Within PET-OMat-S (machine-learned potential), Cd2STe in P-4m2 is found to have a B0 of 43 GPa.